DFT results

Task: estimate the r2SCAN meta-GGA result for the O self-interstitial neighboring Mo on the In site in bixbyite indium sesquioxide (#206) (charge-state-specific ground-state geometry) (remark: not checked against measurements).
Answer: Ω_rel for q = +1 with EF at the valence-band maximum 2.1 Å^3, trace of the relaxation volume tensor for q = +1, EF at the CBM 7.5 Å^3, lowest (most negative or least positive) strain derivative of the formation energy among defect orientations, (001) biaxial tension, charge state +1, Fermi level at the valence band maximum -49 meV/%, maximum dE_f/dε over defect orientations for biaxial tensile strain in the (001) plane, q = +1, EF at the VBM -7 meV/%, minimum ∂E_form/∂ε over orientations, uniaxial tension along [110] with lateral relaxation, charge state +1, Fermi level at Ev -43 meV/% and upper limit over orientations of the formation energy vs. tensile strain slope, uniaxial stress along [110], charge +1, Fermi energy at the valence band edge 39 meV/%

Task: estimate the rev-vdW-DF2 result for SiHCl3 adsorbed on Si-terminated MnP-type RhSi(011) (axes b < a < c) precovered with 12.6 Si per nm² (slab cell with a surface area of 1.58 nm²) (remark: the search may have missed a lower arrangement of the layer).
Answer: Bader net charge Q_ads -0.07 e, Δφ on adsorption 0.13 eV and highest-frequency harmonic mode of the adsorbate 2214 cm^-1

Q: What does r2SCAN+rVV10 give for O-deficient orthorhombic Pca2_1 HfO2 with uncompensated vacancies on 3.12% of the O sites ((111)-oriented film under 0% in-plane biaxial strain, Hf32O62 cell, homogeneous polarization reversal in which the polar layers become spacers and the spacers become polar) (remark: not checked against measurements)?
A: The energy offset of the reversed-polarization state from the starting state, without dopant migration is 14.7 meV per formula unit, the Ps = ΔP/2 along the c axis is 54.7 μC/cm² and the out-of-plane Ps is 31.9 μC/cm².

Q: What does HSE06 hybrid DFT give for Rh on the Ga site in beta-gallia (#12) (Ga site surrounded by 6 O atoms averaging 2.00 Å away, m_tot(q = +1) = 1 μB, m_tot(q = 0) = 0 μB) (remark: the host also self-traps holes; such energies were too low in their lab check)?
A: The vertical emission energy for radiative hole capture at charge state 0 is 0.77 eV and the vertical valence-band-to-defect transition energy, initial charge +1 is 2.28 eV.

Q: What does r2SCAN+rVV10 with HSE06 band edges give for interstitial Al in zinc-blende CdTe (F-43m) (in the growth that favours it most, with chemical potentials relative to the elements of 0 eV for Al) (remark: a lower state may be missing; not checked against measurements)?
A: The formation energy at the VBM for charge state +3 is -0.56 eV.

Task: estimate the DD-PBE0 on HSE06 geometries result for Ga on Al's site next to a vacancy of N in wurtzite AlN (P63mc) (charge 0, spin 1/2, about C1 symmetry, nucleus: N with 4 Al at 1.87 to 1.89 Å, 4.44 Å from the atom with the most spin).
Answer: isotropic ¹⁴N hfcc 17.5 MHz, axial part b of the ¹⁴N hyperfine interaction (A∥ = a_iso + 2b) 1.83 MHz, ¹⁴N NQCC 0.14 MHz and integrated spin magnetization in the atom's Voronoi volume 0.041 electrons

Task: estimate the DD-PBE0 on r2SCAN+rVV10 geometries result for perovskite BaTiO3 with 6 Ba replaced by Nd and 6 Ti by Al in a supercell of 8 formula units (one quasi-random cell, stress-free, space group Ama2) (remark: not checked against measurements; 4f levels left out).
Answer: computed electronic band gap 4.5 eV

Q: What does r2SCAN ΔSCF on r2SCAN+rVV10 geometries give for a C atom (in C5H9O2; bonded to 3 H and C; one of 2 alike) of reacted acetylacetone (enol) (turned into C5H9O2 (with H from the slab, on Si)) on Si(110) surface with each outermost Si atom capped by one H atom (coverage = 0.80/nm2) (remark: not checked against measurements; other products may be lower)?
A: The C 1s chemical shift relative to C bonded to 3 H and C in gas-phase Hacac, mean of 2 such atoms is -1.55 eV, the initial-state part of the C 1s shift (relative to C bonded to 3 H and C in gaseous Hacac, a mean over 2 such atoms) is -0.14 eV and the final-state (screening) part of the C 1s shift (relative to C bonded to 3 H and C in gaseous Hacac, a mean over 2 such atoms) is -1.41 eV.

Task: estimate the ωB97X-D3(BJ) result for the transition state of the gas-phase protolysis Sn(CH3O)(CH3)3 + CH3OH → Sn(CH3O)2(CH3)2 + CH4 (singlet path).
Answer: Sn-C distance (breaking bond) 2.50 Å, Mayer bond order (MBO) of the Sn–C bond being broken 0.56, H-O distance (breaking bond) 1.14 Å, Mayer bond order (MBO) of the H–O bond being broken 0.53, interatomic distance R(Sn-O) of the incipient bond 2.17 Å and Mayer bond order between the bond-forming Sn and O atoms 0.45

Task: estimate the RPBE result for Zn substituting for Al at the Σ3 (111)[1-10] symmetric tilt grain boundary in CsCl-type RuAl (solute concentration per unit boundary area: 1.62 nm⁻²) (remark: not checked against measurements).
Answer: segregation energy from the same sort of site in bulk RuAl (negative if bound) at the most stable site -0.64 eV

Task: estimate the harmonic transition-state theory on r2SCAN+rVV10//rev-vdW-DF2 result for the decomposition of adsorbed CH2N to adsorbed HCN and adsorbed H on aluminum-terminated θ-CuAl2(001) with 8.2 preadsorbed nitrogen atoms per square nanometer (slab cell with a surface area of 1.46 nm²) (remark: the same calculation in rev-vdW-DF2 missed its lab check on clean surfaces' barriers; the surface itself rearranges; the layer rearranges into a higher form than its reference, and a lower one may exist; the layer rearranges into a lower form than its reference; the layer has a lower arrangement that the search missed; the search may have missed a lower arrangement of the layer; may include a further rebuilding of the surface).
Answer: log10(k_rev/s⁻¹) at 300 °C, per site at unit coverages 10.0

Task: estimate the GGA-PBEsol result for Pt transport along the coincidence interface of Cu(111) with β-Si3N4(0001) (commensurate 9:1 interface supercell, rotated 0°, Si3N4 strained -0.3%/-0.3%) (remark: the same calculation in r2SCAN missed its lab check; an idealized interface).
Answer: Q along [-101] (formation + migration) 2.13 eV and Q along [1-21] (formation + migration) 2.13 eV

Task: estimate the HSE06 on r2SCAN geometries result for an O atom (bonded to 2 Ga and 2 Zn; to 2 Ga and 1 Zn without the defect; 3.12 Å from the defect) at an O vacancy (charge +2; the missing O was bonded to 1 Ga and 2 Zn; nearest metals Zn at 2.5 Å, Zn at 2.5 Å, Ga at 2.8 Å, Ga at 3.1 Å and Ga at 3.4 Å) in amorphous Ga-Zn oxide (Ga:Zn = 1:1) (remark: such values missed their lab check; a learned potential made the glass; includes a lasting rearrangement of the glass).
Answer: ¹⁷O NMR quadrupolar coupling parameter C_Q -2.80 MHz

Task: estimate the DD-PBE0 result for self-trapped holes (a peroxide at charge +2) in amorphous In-Ga-Zn oxide (In:Ga:Zn = 5:1:3) (on atoms up to a few Å from an O site at the VB top, whose original bonds measured 1.89 Å to Zn and 2.07, 2.24 and 2.24 Å to In) (remark: a learned potential made the glass; not checked against measurements, and a related check on crystals missed; one site in one model).
Answer: (2+/0) level relative to the valence band maximum 1.17 eV

Task: estimate the r2SCAN+rVV10 result for the band of the antisymmetric C-H stretch of CH2 bonded to C and N (the lower in wavenumber of 2 such; one mode per cell) at the reacting site after the step Hf(NEtMe)4 → Hf(NEtMe)3* + NEtMe* on clean (100) face of germanium with p(2×2)-ordered buckled dimers (1.3 nm² per periodic cell) (remark: the product may have lower forms).
Answer: harmonic wavenumber 2955 cm^-1, ν_anh (Morse estimate) 2819 cm^-1 and ν̃_harm with H replaced by ²H 2190 cm^-1

Task: estimate the DD-RSH-CAM result for Au on the Mo site in α-molybdic oxide (#62) (remark: spin-orbit coupling matters here, and is left out; less sure for a partly filled d or f shell; the carriers may be the host's own; a charge may not be stable).
Answer: (3-/4-) level relative to the valence band maximum 3.41 eV and (3-/4-) level's depth below the conduction band minimum 1.24 eV

Q: What does PBEsol on HSE06 geometries give for the C self-interstitial neighboring substitutional Si in diamond (carbon) (charge +1, spin 1/2, about Cs symmetry, nucleus: Si with 4 C at 1.74 to 1.78 Å, part of the defect, 2.33 Å from the atom with the most spin) (remark: the isotropic part lacks core polarization)?
A: The isotropic ²⁹Si hyperfine parameter A_iso is -11.2 MHz and the ²⁹Si anisotropic HFCC A_aniso (A∥ = A_iso + 2A_aniso) is -0.88 MHz.

Q: What does transition-state theory with Eckart tunneling on PBE0-D3(BJ)//ωB97X-D3(BJ) give for the gas-phase protolysis Al(CH3)2Cl + CH3SH → Al(CH3S)(CH3)Cl + CH4 (remark: the same calculation in ωB97M-V missed its lab check on rates)?
A: The log₁₀[k∞(100 °C)/(cm³ molec⁻¹ s⁻¹)] is -15.3, the log₁₀[k∞(200 °C)/(cm³ molec⁻¹ s⁻¹)] is -15.1, the log₁₀[k∞(300 °C)/(cm³ molec⁻¹ s⁻¹)] is -15.0 and the log₁₀[k∞(400 °C)/(cm³ molec⁻¹ s⁻¹)] is -14.9.

Task: estimate the HSE06 on r2SCAN geometries result for an O atom (bonded to 2 In and 1 Zn; to 2 In and 2 Zn without the defect; 3.45 Å from the defect) at interstitial H (charge -1; as a hydroxyl; nearest metals Zn at 2.3 Å, In at 2.5 Å, In at 2.7 Å, In at 2.8 Å and In at 2.9 Å) in amorphous In-Zn oxide (In:Zn = 2:1) (remark: such values missed their lab check; a learned potential made the glass; it may ionize in a larger cell; metals trap two of the electrons, and in HSE06 such forms are almost never as stable as charge +1).
Answer: ¹⁷O NMR quadrupolar coupling parameter C_Q 5.36 MHz

Q: What does LAK on r2SCAN geometries give for a Ga atom (bonded to 4 O; 3.96 Å from the defect) at interstitial H (charge -1; as a hydroxyl; nearest metals Ga at 2.3 Å, Ga at 2.5 Å, Ga at 2.5 Å, Ga at 2.9 Å and In at 3.3 Å) in In-Ga-Zn oxide (amorphous, 1:4:1 metal atomic ratio) (remark: such values missed their lab check; a learned potential made the glass; metals trap two of the electrons, and in HSE06 such forms are almost never as stable as charge +1; includes a lasting rearrangement of the glass)?
A: The C_Q(⁷¹Ga) is -12.6 MHz.

Task: estimate the PBEsol (partly with r2SCAN force constants) + T-matrix and Boltzmann transport result for an interstitial P atom in gallium(III) arsenide (q = -1, without phonon-carrier scattering) (remark: the same calculation in r2SCAN missed its lab check on dopants that give free carriers; the defect's scattering is probably a little low; from a small supercell, whose images affect the defect strongly).
Answer: lattice heat conductivity for 1 × 10¹⁷ defects per cubic centimetre at 300 K 35.8 W/mK, lattice thermal conductivity at 300 K for a defect concentration of 1 × 10¹⁸ cm⁻³ 34.9 W/mK, κ_lat(300 K) at a defect concentration of 1×10¹⁹ cm⁻³ 29.0 W/mK, κph (T = 300 K, N_def = 1 × 10²⁰ cm⁻³) 16.0 W/mK and lattice thermal conductivity at 300 K for a defect concentration of 1 × 10²¹ cm⁻³ 5.90 W/mK

Q: What does PBEsol on rescaled r2SCAN geometries give for (111) cleavage of aluminium antimonide (#216) (interlayer spacing 2.67 Å at the cut, Al termination on one face and Sb on the other) (remark: not checked against measurements)?
A: The ideal cleavage strength (rigid separation, estimated at the opening where the r2SCAN stress peaks) is 12.6 GPa.

Q: What does ωB97X-D3(BJ) give for the product complex of the gas-phase ligand exchange SiCl2(CH2CH3)2 + Zn(C2H5)2 → SiCl(CH2CH3)3 + Zn(C2H5)Cl (singlet)?
A: The length of the Si–Cl bond that is cleaved in the reaction is 3.94 Å, the bond order (Mayer) of the Si–Cl bond broken on going from reactants to products is 0.00, the length of the Zn–C bond that is cleaved in the reaction is 3.80 Å, the bond order (Mayer) of the Zn–C bond broken on going from reactants to products is 0.00, the Si-C internuclear distance for the bond formed in going from reactants to products is 1.86 Å and the Mayer bond order of the Si–C bond formed in the reaction is 1.12.

Q: What does HSE06-D3(BJ)//r2SCAN+rVV10 give for the reaction O-H* + (O)2Ti(OiPr)2* → (O)3Ti(OiPr)* + iPrOH (later ligand exchange; following O-H* + Ti(OiPr)4 → O-Ti(OiPr)3* + iPrOH and then O-H* + O-Ti(OiPr)3* → (O)2Ti(OiPr)2* + iPrOH; the grafted Ti is bonded to two O and one OH of the surface) on hydroxylated α-Al2O3(0001), with 15.3 bridging OH per nm² (A_cell = 1.37 nm²)?
A: The lowest unoccupied orbital energy of the slab on the vacuum scale after the step, once any gaseous product has left is -0.75 eV.

Q: What does r2SCAN on PBEsol geometries give for amorphous Ru72Ta18N10 (a-Ru72Ta18N10) (rapidly cooled from the liquid state) (remark: a learned potential made the glass)?
A: The approximate fraction of the projected DOS at the Fermi energy on Ru atoms is 88 %, the approximate fraction of the projected DOS at the Fermi energy on Ta atoms is 10 % and the approximate fraction of the projected DOS at the Fermi energy on N atoms is 1 %.

Task: estimate the HSE06 hybrid DFT result for an O vacancy with 2 H atoms added near the interface between Al2O3 and GaN(0001) (1.1 Å into amorphous Al2O3 from interface 1 (Ga face, (0001), of GaN)) (remark: one site in one model; includes a wider rearrangement of the stack; a lower structure may be missing; not checked against measurements).
Answer: ΔE_rxn for passivation at EF = (EC + EV)/2 of GaN (molecular H2 reservoir, negative = exothermic) -0.40 eV

Task: estimate the r2SCAN meta-GGA result for an interstitial W atom in zinc blende boron monophosphide (charge state q = 0) (remark: rough, as a distortion around the defect is nearly unstable; its structure depends on the supercell's size).
Answer: W self-force constant along the softest principal axis 33.3 eV/Å², W self-force constant in the principal direction of intermediate stiffness 35.3 eV/Å² and largest eigenvalue of the on-site force-constant matrix of W 35.3 eV/Å²

Task: estimate the GGA-PBEsol result for the band of the Si-O stretch of OH bonded to Si (mixed with the bend of OH bonded to Si; motion of the slab's own bonds; 5 modes per cell) at the reacting site before the step O-SiMe3* + Sn(NMe2)4 → O-Sn(NMe2)3* + SiMe3(NMe2) (earlier: SiMe3(NMe2) binds at O-H and loses NMe2 as HNMe2) on α-cristobalite SiO2(101) surface with 4.9 single silanol groups per nm² (1.6 nm² per periodic cell) (remark: such values missed their lab check in r2SCAN+rVV10).
Answer: intensity-weighted centroid of the harmonic frequencies 907 cm^-1

Task: estimate the r2SCAN meta-GGA result for Ti substituting for Mo at the coincidence interface of tetragonal MoSi2(110) with β-Si3N4(0001) (one solute atom per 0.53 nm², matched at 3:1 surface cells, rotated by 29.9°, Si3N4 strained by 3.1% and 2.8%) (remark: not checked against measurements; an idealized interface, with no sites tried inside the Si3N4).
Answer: E_seg at the most stable segregation site, relative to a substitutional site in bulk MoSi2 (negative if bound) -0.44 eV

Q: What does RPBE give for diffusion of Cl along the fcc Au Σ5 (210)[001] symmetric tilt GB (remark: the same calculation in r2SCAN missed its lab check; may depend on the cell's width)?
A: The migration energy of the Cl–vacancy pair on Au sites along [1-20] is 0.61 eV, the Cl interstitial(cy) migration barrier along [001] is 0.49 eV and the Cl interstitial(cy) migration barrier along [1-20] is 0.46 eV.

Q: What does r2SCAN meta-GGA give for P occupying a lattice site of Si with additional H near the interface between a film of Si3N4 and its Si(001) substrate (distance from interface 1 into the Si: 9.3 Å) (remark: one site in one model; not checked against measurements)?
A: The Eb(H) at constant q = +1 (vs. free H atom, Eb > 0 means bound) is 0.92 eV and the H detachment energy to a free atom (electron chemical potential at the Si valence band top, positive if bound) is 0.92 eV.

Q: What does HSE06 hybrid DFT give for the N vacancy neighboring O on the N site in β-trisilicon tetranitride (#176) (at N sites with 3 Si neighbors (average 1.73 Å) and 3 Si neighbors (average 1.74 Å), spin moment 0 μB in the 0 charge state and 1 μB in the -1 charge state, with the -1 charge state in a metastable structure) (remark: such values missed their lab check)?
A: The emission FWHM at 0 K for hole capture in charge state -1 is 0.59 eV.